r2SCAN+D4 predicts that Hg3AsSe4Br in P6_3mc, #186 has a density ρ of 7.10 g/cc and a ΔE vs. competing phases of -6 meV atom⁻¹.
r2SCAN+U predicts that LiFeSi2O6 in P3_2, #145 has a density ρ of 1.38 g/cc and a ΔE vs. competing phases of 170 meV atom⁻¹.
r²SCAN gives ZnHfN2 in Pmc2_1, #26 a density ρ of 8.46 g/cc and a cohesive energy E_c of 5.48 eV per atom.
r²SCAN gives CeAuGa in Imm2, #44 a density ρ of 10.02 g/cc, a cohesive energy E_c of 4.27 eV per atom and an electronic density of states at the Fermi level N(E_F) of 0.47 per eV per atom.
In the lab, CsCdF3 (Pm-3m) shows a density of 5.639 g/cm³ (perovskite (cubic), 298 K, X-ray). r²SCAN predicts that cubic perovskite CsCdF3 has a density ρ of 5.60 g/cc, a ΔE vs. competing phases of -16 meV atom⁻¹ and a cohesive energy E_c of 3.61 eV per atom.
r2SCAN+rVV10 predicts that RbK3Br4 in Pm-3m, #221 has a density ρ of 2.98 g/cc, a ΔE vs. competing phases of 8 meV atom⁻¹ and a cohesive energy E_c of 3.16 eV per atom.
r2SCAN+U predicts that CoVO4 in Cmcm, #63 has a density ρ of 4.52 g/cc.
r²SCAN predicts that LiIr in P6_3/mmc, #194 has a density ρ of 12.47 g/cc, a cohesive energy E_c of 4.61 eV per atom and an electronic density of states at the Fermi level N(E_F) of 0.54 per eV per atom.
GGA-PBE gives Li3ReO5 in P-1, #2 a density ρ of 5.13 g/cc, a ΔE vs. competing phases of 61 meV atom⁻¹ and a cohesive energy E_c of 5.04 eV per atom.
Experimentally, LuSF (P63/mmc) has a density of 6.73 g/cm³ (hexagonal β, X-ray density). GGA-PBE gives LuSF in P6_3/mmc, #194 a density ρ of 6.57 g/cc, a ΔE vs. competing phases of 40 meV atom⁻¹ and a cohesive energy E_c of 5.67 eV per atom.
GGA-PBE gives MoNi3 in Pmmn, #59 a density ρ of 9.49 g/cc, a ΔE vs. competing phases of -13 meV atom⁻¹, a cohesive energy E_c of 5.25 eV per atom and an electronic density of states at the Fermi level N(E_F) of 0.84 per eV per atom.
r2SCAN+rVV10 gives RbBeVS4 in I-4 a density ρ of 2.75 g/cc, a ΔE vs. competing phases of 34 meV atom⁻¹ and a cohesive energy E_c of 4.30 eV per atom.